First-principles data

formula & symmetry & method & density of states N(E) averaged over approximately E$_F$ ± 0.2 eV [states/eV per atom] \\
\hline
Sc5GeTe4 & I4/m & OFR2 & 0.641 \\